Calculated properties

Within BLYP+D3(BJ), AgAu3Al4O8 (No. 166) is found to have a lowest optical-branch frequency at the BZ center (negative for an imaginary mode) of 84.65 cm^-1.
Within PET-OMat-S (machine-learned potential), Pd2In (No. 12) is found to have a lowest optical-branch frequency at the BZ center (negative for an imaginary mode) of 79.84 cm^-1.
CoAu6 (No. 166) was studied in EAM (force field), where its lowest optical-branch frequency at the BZ center (negative for an imaginary mode) equals 23.30 cm^-1.
Ga4P3Bi (No. 121) was studied in PET-OMat-S (machine-learned potential), where its lowest optical-branch frequency at the BZ center (negative for an imaginary mode) equals 70.09 cm^-1.
ThBi (No. 194) was studied in HSE06 hybrid DFT, where its lowest optical-branch frequency at the BZ center (negative for an imaginary mode) equals 82.13 cm^-1.
Be2HgSSe2 (No. 36) was studied in SevenNet-l3i5 (machine-learned potential), where its lowest optical-branch frequency at the BZ center (negative for an imaginary mode) equals 39.51 cm^-1.
Ti2SiWC4 (No. 156) was studied in DFT (PBEsol), where its lowest optical-branch frequency at the BZ center (negative for an imaginary mode) equals 65.68 cm^-1.
Within r2SCAN+D3(BJ), CS2 (Cmce) (at 2 GPa) is found to have a lowest optical-branch frequency at the BZ center (negative for an imaginary mode) of 60.18 cm^-1.
Within EAM (force field), FeCo4Pd (No. 156) is found to have a lowest optical-branch frequency at the BZ center (negative for an imaginary mode) of 54.73 cm^-1.
LaCuGe (No. 187) (+1.5% isotropic strain within the (0001) plane) was studied in vdW-DF3-opt1, where its lowest optical-branch frequency at the BZ center (negative for an imaginary mode) equals 97.90 cm^-1.
TiTaCo3Ni (No. 160) was studied in PET-OMat-S (machine-learned potential), where its lowest optical-branch frequency at the BZ center (negative for an imaginary mode) equals -55.11 cm^-1.
CuRu4Ni3 (No. 10) was studied in MACE-MPA-0 (machine-learned potential), where its lowest optical-branch frequency at the BZ center (negative for an imaginary mode) equals 80.67 cm^-1.
Within PET-OMat-S (machine-learned potential), CuNi5Al2 (No. 139) is found to have a lowest optical-branch frequency at the BZ center (negative for an imaginary mode) of 120.6 cm^-1.
CoPtNi2Cu4 (I4mm) was studied in DFT (PBEsol), where its lowest optical-branch frequency at the BZ center (negative for an imaginary mode) equals 109.7 cm^-1.
Within r2SCAN meta-GGA, ordered Ge0.125Si0.875 (No. 115) is found to have a lowest optical-branch frequency at the BZ center (negative for an imaginary mode) of 105.2 cm^-1.
Mg2In2O5 (No. 194) was studied in MACE-MPA-0 (machine-learned potential), where its lowest optical-branch frequency at the BZ center (negative for an imaginary mode) equals 39.93 cm^-1.
Within PET-OMat-S (machine-learned potential), Zr4PtSi4 (No. 12) is found to have a lowest optical-branch frequency at the BZ center (negative for an imaginary mode) of 93.94 cm^-1.
Sc2Ru4GaSn (No. 123) was studied in PET-MAD-S 1.6 (machine-learned potential), where its lowest optical-branch frequency at the BZ center (negative for an imaginary mode) equals 106.2 cm^-1.
Within MACE-MPA-0 (machine-learned potential), Lu2AsBi (No. 129) is found to have a lowest optical-branch frequency at the BZ center (negative for an imaginary mode) of -27.65 cm^-1.
Within PET-OMat-S (machine-learned potential), Sr2NiO3Br (No. 129) is found to have a lowest optical-branch frequency at the BZ center (negative for an imaginary mode) of 34.20 cm^-1.
Within SevenNet-0 (machine-learned potential), Cs2K3AuO2Te (P-4m2) is found to have a lowest optical-branch frequency at the BZ center (negative for an imaginary mode) of 17.18 cm^-1.
La4Y2Ge3Se3 (No. 2) was studied in PET-OMAD-S (machine-learned potential), where its lowest optical-branch frequency at the BZ center (negative for an imaginary mode) equals 65.89 cm^-1.
ScGaInYN4 (No. 6) was studied in PET-OMat-S (machine-learned potential), where its lowest optical-branch frequency at the BZ center (negative for an imaginary mode) equals 89.95 cm^-1.
Within MACE-MPA-0 (machine-learned potential), PbGe3O8 (No. 12) is found to have a lowest optical-branch frequency at the BZ center (negative for an imaginary mode) of 90.33 cm^-1.
Within DFT (PBEsol), PbSnZnSe3 (No. 107) is found to have a lowest optical-branch frequency at the BZ center (negative for an imaginary mode) of -106.1 cm^-1.
WCu2Zn (P4/mmm) was studied in HSE06 hybrid DFT, where its lowest optical-branch frequency at the BZ center (negative for an imaginary mode) equals 111.4 cm^-1.
Zr2Au4Ga3 (C2/m) was studied in PET-MAD-S 1.6 (machine-learned potential), where its lowest optical-branch frequency at the BZ center (negative for an imaginary mode) equals 34.09 cm^-1.
CaAl2ZrO6 (No. 146) was studied in MACE-MPA-0+D3(BJ) (machine-learned potential), where its lowest optical-branch frequency at the BZ center (negative for an imaginary mode) equals 171.1 cm^-1.
YScOS2 (No. 129) was studied in MACE-MPA-0 (machine-learned potential), where its lowest optical-branch frequency at the BZ center (negative for an imaginary mode) equals 49.75 cm^-1.
Within DFT (PBEsol), La2Ag2Cu (No. 12) is found to have a lowest optical-branch frequency at the BZ center (negative for an imaginary mode) of 40.63 cm^-1.
ordered PbMg0.5Hg0.5S2 (No. 25) was studied in DFT (PBEsol), where its lowest optical-branch frequency at the BZ center (negative for an imaginary mode) equals -87.86 cm^-1.
HfAu2 (No. 139) (at 6 GPa) was studied in SevenNet-l3i5 (machine-learned potential), where its lowest optical-branch frequency at the BZ center (negative for an imaginary mode) equals 92.81 cm^-1.